{"formula": "Sc4Pd5Al", "sg": "P4/mmm", "xc": "DFT (r2SCAN)", "electrons per atom (filled shells, Sc 3d)": 1.7, "band centre from the Fermi level (filled shells, Sc 3d) [eV]": -2.50, "electrons per atom (filled shells, Pd 4d)": 9.3, "band centre from the Fermi level (filled shells, Pd 4d) [eV]": -3.76, "electrons per atom (filled shells, Al 3p)": 2.2, "band centre from the Fermi level (filled shells, Al 3p) [eV]": -3.77}
{"formula": "HgCaRbBr5", "sg": "C2/c", "xc": "r²SCAN+rVV10", "electrons per atom (filled shells, Rb 4p)": 6.0, "band centre from the valence band top (filled shells, Rb 4p) [eV]": -9.04, "electrons per atom (filled shells, Hg 5d)": 10, "band centre from the valence band top (filled shells, Hg 5d) [eV]": -5.39, "electrons per atom (filled shells, Br 4p)": 5.7, "band centre from the valence band top (filled shells, Br 4p) [eV]": -1.12}
{"formula": "ordered Ba0.8Ca0.2Zn", "sg": "P4/mmm", "xc": "DFT (r2SCAN)", "electrons per atom (filled shells, Ba 5p)": 6.0, "band centre from the Fermi level (filled shells, Ba 5p) [eV]": -14.09, "electrons per atom (filled shells, Zn 3d)": 10, "band centre from the Fermi level (filled shells, Zn 3d) [eV]": -7.21}
{"formula": "SnPt3Tl2S6", "sg": "P-3m1", "xc": "DFT (r2SCAN)", "electrons per atom (filled shells, Tl 6s)": 1.9, "band centre from the valence band top (filled shells, Tl 6s) [eV]": -4.48, "electrons per atom (filled shells, Tl 6p)": 1.0, "electrons per atom (filled shells, Pt 5d)": 8.6, "band centre from the valence band top (filled shells, Pt 5d) [eV]": -2.75, "electrons per atom (filled shells, Sn 5s)": 1.3}
{"formula": "FeLa3SiS7", "sg": "P6_3", "xc": "DFT (r2SCAN)", "electrons per atom (filled shells, La 5d)": 1.7, "electrons per atom (filled shells, La 4f)": 0.2, "band centre from the valence band top (filled shells, La 4f) [eV]": -2.92, "electrons per atom (filled shells, Fe 3d)": 6.7, "band centre from the valence band top (filled shells, Fe 3d) [eV]": -2.06, "electrons per atom (filled shells, Si 3p)": 2.1}
{"formula": "C30H26CuN4O4", "sg": "P-1", "xc": "r²SCAN+rVV10", "electrons per atom (filled shells, N 2p)": 3.7, "band centre from the valence band top (filled shells, N 2p) [eV]": -5.83, "electrons per atom (filled shells, H 1s)": 0.7, "band centre from the valence band top (filled shells, H 1s) [eV]": -6.00, "electrons per atom (filled shells, Cu 3d)": 9.3, "band centre from the valence band top (filled shells, Cu 3d) [eV]": -2.14}
{"formula": "U2Tl2S5", "sg": "Cmce", "xc": "r²SCAN+rVV10", "electrons per atom (filled shells, Tl 6s)": 1.9, "band centre from the valence band top (filled shells, Tl 6s) [eV]": -4.60, "electrons per atom (filled shells, Tl 6p)": 0.9, "electrons per atom (filled shells, U 6d)": 2.4, "electrons per atom (filled shells, U 5f)": 2.8, "band centre from the valence band top (filled shells, U 5f) [eV]": -0.80}
{"formula": "TiLaCsS4", "sg": "P2_12_12_1", "xc": "r²SCAN+rVV10", "electrons per atom (filled shells, Cs 5p)": 6.0, "band centre from the valence band top (filled shells, Cs 5p) [eV]": -7.13, "electrons per atom (filled shells, La 5d)": 1.7, "electrons per atom (filled shells, La 4f)": 0.2, "band centre from the valence band top (filled shells, La 4f) [eV]": -1.05, "electrons per atom (filled shells, Ti 3d)": 2.7}
{"formula": "Tl2AsCl5", "sg": "I4mm", "xc": "r²SCAN+rVV10", "electrons per atom (filled shells, Tl 6s)": 2.0, "band centre from the valence band top (filled shells, Tl 6s) [eV]": -3.06, "electrons per atom (filled shells, Tl 6p)": 0.7, "electrons per atom (filled shells, As 4s)": 1.9, "band centre from the valence band top (filled shells, As 4s) [eV]": -9.21, "electrons per atom (filled shells, As 4p)": 2.3}
{"formula": "Ir4La2Ge3As", "sg": "P-4m2", "xc": "DFT (r2SCAN)", "electrons per atom (filled shells, Ge 4s)": 1.4, "band centre from the Fermi level (filled shells, Ge 4s) [eV]": -9.46, "electrons per atom (filled shells, Ge 4p)": 2.8, "band centre from the Fermi level (filled shells, Ge 4p) [eV]": -4.00, "electrons per atom (filled shells, As 4s)": 1.5, "band centre from the Fermi level (filled shells, As 4s) [eV]": -12.10}
{"formula": "GaRhLa", "sg": "Pnma", "xc": "DFT (r2SCAN)", "electrons per atom (filled shells, La 5d)": 2.2, "band centre from the Fermi level (filled shells, La 5d) [eV]": -2.36, "electrons per atom (filled shells, La 4f)": 0.2, "band centre from the Fermi level (filled shells, La 4f) [eV]": -1.77, "electrons per atom (filled shells, Rh 4d)": 8.3, "band centre from the Fermi level (filled shells, Rh 4d) [eV]": -2.46}
{"formula": "PtBaAs", "sg": "I4_1md", "xc": "r²SCAN+rVV10", "electrons per atom (filled shells, Ba 5p)": 6.0, "band centre from the Fermi level (filled shells, Ba 5p) [eV]": -13.04, "electrons per atom (filled shells, Pt 5d)": 9.2, "band centre from the Fermi level (filled shells, Pt 5d) [eV]": -2.96, "electrons per atom (filled shells, As 4s)": 1.7, "band centre from the Fermi level (filled shells, As 4s) [eV]": -10.92}
{"formula": "Pd3SrP", "sg": "Cm", "xc": "DFT (r2SCAN)", "electrons per atom (filled shells, Pd 4d)": 9.4, "band centre from the Fermi level (filled shells, Pd 4d) [eV]": -3.05, "electrons per atom (filled shells, P 3p)": 3.8, "band centre from the Fermi level (filled shells, P 3p) [eV]": -4.39}
{"formula": "Ga2FeLa8", "sg": "C2/m", "xc": "DFT (r2SCAN)", "electrons per atom (filled shells, Ga 4s)": 1.2, "band centre from the Fermi level (filled shells, Ga 4s) [eV]": -5.88, "electrons per atom (filled shells, Ga 4p)": 2.1, "band centre from the Fermi level (filled shells, Ga 4p) [eV]": -1.40}
{"formula": "ScYSe3", "sg": "Pnma", "xc": "DFT (r2SCAN)", "electrons per atom (filled shells, Y 4d)": 1.7, "electrons per atom (filled shells, Sc 3d)": 1.6, "electrons per atom (filled shells, Se 4p)": 4.7, "band centre from the valence band top (filled shells, Se 4p) [eV]": -2.36}
{"formula": "Sr2MnTaO6", "sg": "I4/mmm", "xc": "r²SCAN+U", "electrons per atom (filled shells, Mn 3d)": 4.9, "band centre from the valence band top (filled shells, Mn 3d) [eV]": -4.26, "electrons per atom (filled shells, Ta 5d)": 2.4, "band centre from the valence band top (filled shells, Ta 5d) [eV]": -5.18, "electrons per atom (filled shells, O 2p)": 5.1, "band centre from the valence band top (filled shells, O 2p) [eV]": -3.68}